DFT results

Formula & Space group & System & Functional & Maximum host-atom displacement Δr_max [angstrom] \\
\hline
Sc5RhAu4 & P4/mmm, #123 & neutral vacant Au site (14-fold site), 40 atoms/cell & DFT-r2SCAN & 0.235 \\
La9Ru4In5 & I4/mmm, #139 & neutral Ru interstitial, 36 atoms/cell & DFT-r2SCAN & 0.614 \\